First-principles data

Q: What does DD-r2SCANH with spin-orbit coupling give for LaTiSbO$_6$ (P2/m, #10)?
A: The theoretical E$_g$ is 5.06 eV.

Q: What does DFT (r2SCAN) give for Sr2NiTaO6 (I4/m) (remark: the magnetic order is undecided)?
A: The maximum on-site magnetic moment is 0.92 Bohr magnetons, the magnetization is 0.10 T and the energetic preference for ferromagnetism over the lowest-lying alternative ordering is 0.0 meV per magnetic atom.